[GGA-PBEsol] Fe3Ni2Pt4 (space group Imm2): volume = 13.0 Å3/atom
[r²SCAN] ordered Ba₀.₂₅Sr₀.₇₅S (space group P4/mmm): volume = 29.1 Å3/atom
[GGA-PBEsol] CdHgZn₂Se₄ (space group Cm): volume = 25.4 Å3/atom
[SevenNet-0 (machine-learned potential)] BaCdOS (space group P6₃mc): volume = 24.9 Å3/atom
[LDA] PbSbO₂I (space group Cmcm): volume = 20.6 Å3/atom
[SevenNet-0 (machine-learned potential)] Cs2GeSeTe (space group P21/m): volume = 46.0 Å3/atom
[GGA-PBEsol] Li₄Si₂Se₃S₃ (space group P1): volume = 20.8 Å3/atom
[MEAM (force field)] V3Ni2 (space group I4/mmm): volume = 12.6 Å3/atom
[LC-ωPBE] GaAl₃P₂As₂ (space group Amm2): volume = 20.9 Å3/atom
[SevenNet-0+D3(BJ) (machine-learned potential)] HAlSeO5 (space group C2/c): volume = 10.7 Å3/atom
[BEEF-vdW] LaPd₃RhHg (space group R3m): volume = 19.4 Å3/atom
[MACE-MPA-0 (machine-learned potential)] LaYCu4Si4 (space group Cmmm): volume = 16.6 Å3/atom
[PET-OMat-S (machine-learned potential)] Heusler MnFe₂Al (remark: not the ground state): volume = 11.5 Å3/atom
[vdW-DF3-opt1] TiTa5Pt2 (space group P-4m2): volume = 16.8 Å3/atom
[r²SCAN] ordered Cd₀.₅Zn₀.₅S (space group I4̄2d): volume = 22.2 Å3/atom
[GGA-PBEsol] Fe6Co5Ni (space group P-3m1): volume = 11.0 Å3/atom